Formula & Symmetry & System & Method & Remark & Result \\
\hline
AlIn$_{3}$As$_{4}$ & P$\bar{4}$3m & boron incorporated on the arsenic sublattice, atomically ordered alloy & r2SCAN+rVV10 with HSE06 band edges & a further charge may be stable & highest stable charge 0.00 e; lowest stable charge -2 e \\
alpha-germanium selenide & Pnma & nitrogen at an interstitial site & r2SCAN+rVV10 with HSE06 band edges & a lower state may be missing; a further charge may be stable & highest stable charge 1 e \\
cubic yttria & Ia$\bar{3}$ & cerium incorporated on the yttrium sublattice, Wyckoff 8a site, 6-fold coordinated by O, mean neighbour distance 2.28 Å & r2SCAN with HSE06 band edges & not checked against measurements & highest stable charge 1 e \\
Zn substituting for W in free-standing monolayer 2H-WSe$_{2}$ & - & - & HSE06 & - & highest stable charge 1 e; lowest stable charge -1 e \\
Al$_{7}$GaN$_{8}$ & Cm & hydrogen at an interstitial site, atomically ordered alloy & DD-RSH-CAM & a lower state may be missing; this method missed its lab check & highest stable charge 1 e; lowest stable charge -1 e \\
GaP (gallium phosphide) & - & ruthenium at an interstitial site & DD-RSH-CAM & a lower state may be missing; this method missed its lab check & highest stable charge 2 e \\
bixbyite indium(III) oxide & - & hafnium incorporated on the indium sublattice, substitutional on Wyckoff letter d (multiplicity 24), surrounded by 6 oxygen atoms averaging 2.19 Å away & HSE06 & a further charge may be stable; this method missed its lab check & highest stable charge 1 e; lowest stable charge 0.00 e \\
HfZrO$_{4}$ (HZO) & P2$_{1}$ & aluminum incorporated on the hafnium sublattice, atomically ordered alloy & r2SCAN with HSE06 band edges & a further charge may be stable; this method missed its lab check & highest stable charge 1 e; lowest stable charge -1 e \\
rutile GeO2 & P42/mnm & Al on Ge's site & DD-RSH-CAM & a lower state may be missing; a further charge may be stable; this method missed its lab check & highest stable charge 1 e; lowest stable charge -1 e \\
zinc-blende silicon carbide & - & antimony incorporated on the carbon sublattice & HSE06 & a further charge may be stable; this method missed its lab check & highest stable charge 1 e; lowest stable charge 0.00 e \\
ZnInGaO$_{4}$ (indium gallium zinc oxide) & R3m & hydrogen at an interstitial site & r2SCAN with HSE06 band edges & a lower state may be missing & highest stable charge 1 e; lowest stable charge 0.00 e \\
ZnSe (zinc selenide) & - & lanthanum incorporated on the zinc sublattice & r2SCAN with HSE06 band edges & this method missed its lab check & highest stable charge 1 e; lowest stable charge 0.00 e \\